Relaxed structures from a DFT study of the aqueous equilibrium [Te(HO2)(OH)3(H2O)] + H2O2 ⇌ [Te(HO2)2(OH)2(H2O)] + H2O; ligand, in any protonation state: peroxide

They can include metastable forms and fragments. Learned potentials proposed many of the starting structures.

A dissolved species (4 H, 6 O and 1 Te atoms, singlet), relaxed in B3LYP-D4 in a continuum of water:
11
pbc="F F F"
Te -0.044 -0.089 0.303
O -1.397 -0.506 -1.277
O -2.512 0.392 -1.073
O 1.787 -0.033 1.32
O 1.685 1.106 2.207
O 0.809 -1.743 -0.326
O 0.822 1.207 -0.897
H -3.177 -0.185 -0.654
H 1.513 0.688 3.071
H 0.251 -2.189 -0.99
H 0.263 1.351 -1.684

A dissolved species (6 H, 7 O and 1 Te atoms, singlet), relaxed in B3LYP-D4 in a continuum of water:
14
pbc="F F F"
Te 0.052 0.675 0.314
O -1.296 0.005 1.823
O -0.481 -0.698 2.79
O 0.844 1.317 -1.55
O -0.166 1.742 -2.485
O -1.482 1.846 -0.07
O 2.259 -1.027 0.296
O -0.586 -0.865 -0.743
H -0.4 0.918 -2.952
H -0.598 -1.631 2.534
H -1.415 2.104 -1.016
H -1.238 -1.356 -0.209
H 2.557 -1.116 1.216
H 1.949 -1.914 0.053

A dissolved species (4 H, 6 O and 1 Te atoms, singlet), relaxed in B3LYP-D4 in a continuum of water:
11
pbc="F F F"
Te -0.771 0.262 0.149
O 1.168 0.606 2.063
O 2.053 -0.501 1.82
O -2.842 -1.02 -1.322
O -1.87 0.016 -1.577
O 0.15 1.746 -0.76
O 0.399 -1.137 -0.129
H 1.677 1.372 1.732
H 1.583 -0.928 1.04
H -2.398 -1.818 -1.667
H 0.851 1.404 -1.349

A dissolved species (8 H, 8 O and 1 Te atoms, singlet), relaxed in B3LYP-D4 in a continuum of water:
17
pbc="F F F"
Te 0.014 0.317 -0.107
O -2.789 -0.592 -0.217
O -1.987 0.567 -0.499
O -0.1 1.978 -1.46
O 1.287 2.398 -1.543
O 2.427 -0.328 1.309
O -0.668 -1.732 -1.798
O -0.744 -0.902 1.39
O -0.015 1.752 1.251
H -2.372 -0.929 0.619
H 1.572 2.027 -2.398
H 3.138 0.117 0.821
H 2.406 0.125 2.167
H -0.231 -2.544 -1.497
H -1.596 -1.827 -1.512
H -0.332 -1.781 1.331
H -0.012 1.355 2.141

A dissolved species with 12 outer waters (30 H, 19 O and 1 Te atoms, singlet), relaxed in B3LYP-D4 in a continuum of water:
50
pbc="F F F"
Te 0.32 0.899 1.288
O -1.269 0.955 2.699
O -1.203 -0.215 3.539
O 1.393 1.263 -0.545
O 0.758 2.215 -1.419
O -0.637 2.553 0.81
O 2.317 -1.167 1.103
O -0.734 -0.367 0.213
H 0.095 1.641 -1.919
H -1.722 -0.876 3.01
H -0.284 2.836 -0.07
H -1.468 -0.807 0.743
H 2.419 -1.604 1.985
H 1.82 -1.799 0.537
O 1.218 -0.309 4.85
H 1.024 -0.428 5.792
H 0.34 -0.314 4.403
O 4.555 -1.09 -0.506
H 3.833 -1.14 0.168
H 4.975 -1.963 -0.488
O -3.41 2.288 0.217
H -3.415 2.149 -0.76
H -2.461 2.337 0.46
O 0.799 -2.471 -0.862
H 1.365 -1.964 -1.484
H 0.148 -1.803 -0.561
O 0.478 -0.972 -4.151
H 1.279 -0.958 -3.578
H 0.228 -1.907 -4.212
O 2.666 -2.234 3.595
H 2.135 -1.59 4.129
H 2.228 -3.089 3.721
O -4.666 0.167 1.34
H -4.214 0.948 0.918
H -5.35 -0.103 0.709
O -0.999 0.521 -2.405
H -0.998 0.055 -1.54
H -0.553 -0.08 -3.053
O 2.881 3.024 -3.074
H 2.492 3.358 -3.896
H 2.111 2.757 -2.527
O -2.63 -1.513 1.67
H -3.463 -0.975 1.535
H -2.858 -2.443 1.526
O 2.439 -0.62 -2.266
H 2.061 0.066 -1.666
H 3.291 -0.859 -1.838
O -3.429 1.764 -2.504
H -2.557 1.306 -2.581
H -3.345 2.559 -3.053

A dissolved species with 12 outer waters (28 H, 18 O and 1 Te atoms, singlet), relaxed in B3LYP-D4 in a continuum of water:
47
pbc="F F F"
Te 0.957 0.047 1.159
O -0.834 0.443 0.11
O -1.606 1.407 0.848
O 2.774 -0.874 1.724
O 3.733 0.199 1.863
O 0.37 -1.797 1.371
O 1.706 -0.071 -0.64
H -2.335 0.828 1.219
H 3.543 0.56 2.777
H -0.537 -1.97 0.99
H 1.105 0.32 -1.349
O -1.379 2.856 -1.63
H -1.564 2.475 -0.748
H -0.744 2.227 -2.036
O -3.343 -0.405 1.745
H -4.253 -0.302 1.428
H -2.991 -1.196 1.272
O 0.864 -0.299 4.782
H 1.343 -1.145 4.601
H 0.583 -0.354 5.708
O -2.062 -2.422 0.361
H -2.054 -2.107 -0.578
H -2.288 -3.365 0.338
O -3.726 2.603 -2.992
H -3.582 2.957 -3.883
H -2.858 2.721 -2.523
O -4.174 -0.089 -2.991
H -4.924 -0.245 -2.398
H -4.057 0.896 -3.004
O 0.311 0.855 -2.709
H -0.326 0.129 -2.855
H 1.021 0.771 -3.394
O -1.798 -1.012 -1.964
H -2.665 -0.691 -2.315
H -1.546 -0.371 -1.259
O 2.535 0.667 -4.279
H 2.545 -0.066 -4.913
H 3.145 0.387 -3.552
O 2.419 -2.41 3.964
H 2.643 -1.894 3.151
H 3.24 -2.44 4.478
O 3.051 1.245 4.233
H 2.242 0.74 4.506
H 3.696 1.088 4.939
O 4.056 0.023 -2.053
H 4.463 -0.856 -2.074
H 3.303 -0.062 -1.425

A dissolved species with 12 outer waters (32 H, 20 O and 1 Te atoms, singlet), relaxed in B3LYP-D4 in a continuum of water:
53
pbc="F F F"
Te 0.664 0.597 -0.023
O 0.04 0.357 2.012
O 1.002 -0.416 2.747
O 0.772 1.356 -2.032
O -0.253 2.304 -2.388
O -0.607 2.07 0.25
O 1.661 -3.401 0.244
O -0.759 -0.644 -0.697
H -1.034 1.715 -2.612
H 0.66 -1.354 2.635
H -0.736 2.492 -0.633
H -1.351 -1.034 0.021
H 2.414 -2.763 0.248
H 1.207 -3.245 -0.614
O 2.317 2.369 0.667
H 1.919 3.063 1.26
H 2.907 1.825 1.24
O -2.356 -1.656 1.146
H -1.655 -1.999 1.738
H -2.61 -0.758 1.463
O 0.963 -0.665 -3.942
H 0.907 0.079 -3.299
H 0.834 -1.462 -3.382
O 3.777 -1.608 0.149
H 4.633 -2.057 0.212
H 3.79 -0.925 0.86
O 0.316 -2.699 -2.102
H -0.374 -3.305 -2.412
H -0.158 -1.986 -1.603
O -2.248 0.549 -2.638
H -1.755 0.008 -1.974
H -2.131 0.085 -3.503
O -3.066 1.034 1.329
H -3.621 1.002 0.516
H -2.223 1.423 1.018
O 3.545 0.35 2.095
H 2.676 0.042 2.45
H 4.148 0.389 2.853
O -4.489 0.942 -1.085
H -5.061 0.162 -1.145
H -3.76 0.773 -1.729
O -0.51 2.523 3.553
H -0.321 1.714 3.014
H -0.248 2.294 4.457
O 1.166 4.228 2.252
H 0.563 3.669 2.807
H 1.783 4.638 2.876
O -0.008 -2.794 2.243
H 0.063 -3.478 2.926
H 0.595 -3.08 1.497
O -1.55 -0.579 -5.036
H -0.609 -0.646 -4.725
H -1.827 -1.493 -5.203
